* La3RuPb [Pm-3m]: SCAN volume 32.1 Å³/atom
* TaMo₂Si₂C₅ [#156]: DFT (r2SCAN) volume 12.0 Å³/atom